Calculated properties

formula; symmetry; system; method; remark; result
monoclinic ZrO₂; P2₁/c; vacancy–Cl complex (V_O–Cl_O), charge 0, spin 1/2, on the O site with 3 Zr at a mean 2.09 Å and the O site with 3 Zr at a mean 2.09 Å, about C1 symmetry, nucleus: Zr with 5 O at 2.11 to 2.34 Å and 1 Cl at 2.42 Å, with the most spin; HSE06; "hardly checked against measurements for such a metal; the orbital term is left out, and may be large; the isotropic part lacks core polarization"; Zr-91 spin-dipolar hyperfine constant A_dip (A∥ = A_iso + 2A_dip) 12.4 MHz
Al₂O₃/GaAs(001) stack (Ga-terminated substrate); -; "Ga dangling bond (backed by two As and one O) with Mg in place of the Ga (charge +2; 0.2 Å into the amorphous Al2O3 from the interface; nearest its centre are Mg at 0.0 Å, O at 1.9 Å and O at 2.0 Å) in a stack"; PBEsol on HSE06 geometries; "atoms' shifts narrowly missed their lab check; one small model of the interface; includes a wider rearrangement of the stack; atoms move off their sites; the defect has rebonded away from its first site"; "change in initial-state Ga 2p binding energy caused by the defect at one atom 3.6 Å from its centre 0.34 eV; change in initial-state O 1s binding energy caused by the defect at one atom 3.8 Å from its centre 1.06 eV; change in initial-state As 3d binding energy caused by the defect at one atom 4.0 Å from its centre 0.93 eV; change in initial-state Ga 2p binding energy caused by the defect at one atom 4.1 Å from its centre 0.43 eV"
amorphous ternary oxide containing indium and gallium in a mole ratio of 1 to 5; -; "O atom (bonded to 3 Ga; 3.20 Å from the defect) at interstitial H (charge -1; as H on metal; nearest metals Ga at 1.6 Å, Ga at 2.3 Å, Ga at 2.4 Å, Ga at 2.9 Å and In at 3.2 Å)"; r2SCAN; "such values missed their lab check; a learned potential made the glass; usually not the lowest form at this charge"; "¹⁷O quadrupolar coupling constant C_Q 4.01 MHz; η (EFG) 0.24"
Al; Fm3̄m; randomly distributed substitutional Pt on Al sites, 2.9 defects per 100 lattice sites; LDA on PBEsol geometries; -; Fermi-level DOS per atom 0.41 states/(eV atom)
zinc-blende GaAs; F-43m; As on Ga's site next to Ga on As's site, charge +1, spin 1/2, about Cs symmetry; HSE06; "probably depends on the cell's size; sensitive to the k-mesh"; "total arsenic spin population 0.42 electrons; total gallium spin population 0.57 electrons"
the reaction Ru(EtCp)2* → Ru(cyclo[C(CH2CH3)CCHCHCH])(EtCp)* + H* on Ru(10-15) precovered with 5.9 NH per nm²; -; 1.69 nm² cell; rev-vdW-DF2; "this method missed its lab check on clean surfaces' barriers; the layer rearranges into a higher form than its reference, and a lower one may exist; the search may have missed a lower arrangement of the layer; the barrier may be too low, as DFT didn't follow the whole path"; "transition-state level on the energy profile, with the gas-phase reactant as zero -0.95 eV; change in transition-state energy from the clean surface, with both energies relative to the gas 1.55 eV"
reaction AlH3(N(CH3)3)* → AlH3* + N(CH3)3* on Al/Ir-terminated IrAl(110) precovered with 3.9 Al per nm²; -; 1.02 nm² of surface per periodic cell; optB88-vdW//rev-vdW-DF2; "the same calculation in rev-vdW-DF2 missed its lab check on clean surfaces' barriers; the surface itself rearranges; the barrier may be far too high, as the path may not begin at the reactant's lowest pose; only an estimate, as no saddle converged"; activation energy (Ea) relative to the adsorbed reactant state 0.82 eV
antiparallel-stacked CdCl₂ bilayer in the AbC AcB configuration; -; site letters run upward through the stack, cations lowercase and anions uppercase; HSE06 on r2SCAN+rVV10 geometries; not checked against measurements; "valence band edge Ev at the zone centre relative to the vacuum above the top surface -8.895 eV; layer 1 contribution to the VBM (layers counted from the bottom) 40 %; layer 2 contribution to the VBM (layers counted from the bottom) 60 %; vacuum-aligned CBM at the Gamma point (top-side vacuum reference) -3.676 eV; projected weight of the lowest-energy conduction band state on layer 1 from the bottom 52 %; projected weight of the lowest-energy conduction band state on layer 2 from the bottom 48 %"